DFT results

At the r2SCAN level, Pt2W [Immm, orthorhombic] (biaxial ε_∥ = +1%, (001) plane) (remark: without LO-TO splitting) shows a highest phonon wavenumber at q = 0 (without LO–TO splitting) of 189 cm^-1.